Calculated properties

DFT-LDA predicts that Al4P3As (space group Amm2) has a bulk modulus B0 of 85 GPa.

MACE-MPA-0 (machine-learned potential) gives Hf2BiKO6 (space group Amm2) (initial space group Amm2) an atomic volume of 14.5 Å³/atom.

GGA-PBEsol predicts that TiZrSi2O8 (space group P321) (0% unlike-species pairs, P321 ordering) (remark: doubtful: it includes the strain energy of another functional's geometry) has a total energy with respect to the P3-ordered phase of 4.342 meV per atom.

PET-OMAD-S (machine-learned potential) gives Ag2SrSi2 (space group I4/mmm) (remark: without LO-TO splitting) a highest optical phonon frequency at Γ of 410 cm-1.